Simulation summary

With HSE12s, we obtain for Co$_2$NbRu$_2$Ti (Imm2) (under biaxial strain of +2.25% in the (010) plane, other dimensions fixed) a mean density of states in a window of roughly ±0.2 eV centred on E$_F$ of 0.621 states/eV per atom, an energy relative to the unstrained structure of 20.56 meV atom⁻¹ and a mean in-plane stress (negative in compression) of 10.12 GPa.

With DFT-LDA, we obtain for Hf$_4$Ru$_5$Zn (P4/mmm) a mean density of states in a window of roughly ±0.2 eV centred on E$_F$ of 0.369 states/eV per atom.

With HSE06 hybrid DFT, we obtain for AlMnPt$_2$ (Cmmm) (remark: not the ground state) a mean density of states in a window of roughly ±0.2 eV centred on E$_F$ of 0.202 states/eV per atom, a spin polarization near the Fermi level of 7.09 %, a VRH shear modulus G of 85.58 GPa, a modulus of elasticity (Hill average) of 221.9 GPa, a largest on-site spin moment of 4.363 Bohr magnetons and a VRH Poisson's ratio of 0.296.

With OFR2, we obtain for LiMoOP (Pmma) ((100) biaxial strain, ε = -1.2%) a mean density of states in a window of roughly ±0.2 eV centred on E$_F$ of 0.615 states/eV per atom, an energy relative to the unstrained structure of 1.662 meV atom⁻¹ and a mean in-plane stress (negative in compression) of -2.003 GPa.

Calculations on InNi$_2$U$_2$ (P4/mbm) ((001) biaxial strain, ε = +1.6%) with DFT (PBEsol) yield a mean density of states in a window of roughly ±0.2 eV centred on E$_F$ of 2.364 states/eV per atom, a spin polarization near the Fermi level of 70.00 % and a largest on-site spin moment of 1.027 Bohr magnetons.

Calculations on Ba$_2$IrO$_6$ (Fm-3m) with SCAN yield a mean density of states in a window of roughly ±0.2 eV centred on E$_F$ of 0.626 states/eV per atom.

Calculations on Ag$_2$CoCu$_3$Sn$_2$ (Pm) with DFT (PBEsol) yield a mean density of states in a window of roughly ±0.2 eV centred on E$_F$ of 0.519 states/eV per atom.

Calculations on Al$_5$Co$_4$Ru (Cmmm) ((001) biaxial strain, ε = -2.4%) with LAK yield a mean density of states in a window of roughly ±0.2 eV centred on E$_F$ of 0.240 states/eV per atom.

Calculations on As$_2$Ga$_5$N$_2$P (R3m) (under biaxial strain of -2.4% in the (0001) plane, other dimensions fixed) with DFT (PBEsol) yield a mean density of states in a window of roughly ±0.2 eV centred on E$_F$ of 0.051 states/eV per atom, an energy relative to the unstrained structure of 14.21 meV atom⁻¹ and a mean in-plane stress (negative in compression) of -5.732 GPa.

Calculations on TaZn$_3$ (P-6m2) with r2SCAN meta-GGA yield a mean density of states in a window of roughly ±0.2 eV centred on E$_F$ of 0.482 states/eV per atom, a Fermi velocity averaged over the Fermi surface of 5.425 10⁵ m/s, a VRH shear modulus G of 43.04 GPa, a modulus of elasticity (Hill average) of 115.3 GPa, a stiffness matrix element C11 of 162.8 GPa and a stiffness matrix element C12 of 119.9 GPa.

Calculations on orthorhombic Ag$_3$Sn ((100) biaxial strain, ε = -2%) with DFT (PBEsol) yield a mean density of states in a window of roughly ±0.2 eV centred on E$_F$ of 0.261 states/eV per atom, an energy relative to the unstrained structure of 6.033 meV atom⁻¹ and a mean in-plane stress (negative in compression) of -2.813 GPa.

Calculations on Nb (niobium) (Im-3m) ((110) biaxial strain, ε = +1.6%) with HISS+SOC yield a mean density of states in a window of roughly ±0.2 eV centred on E$_F$ of 1.231 states/eV per atom, a Fermi velocity averaged over the Fermi surface of 6.528 10⁵ m/s, an energy relative to the unstrained structure of 4.044 meV atom⁻¹ and a mean in-plane stress (negative in compression) of 0.294 GPa.